First-principles data

ZrTaCo (Fmmm)
functional: LDA
DOS near E$_F$ (about ±0.4 eV): 1.056 states/eV per atom

HfTiV$_6$ (P2$_1$/m), 2/2 superlattice
functional: HISS
calculated electronic band gap: 0.0 eV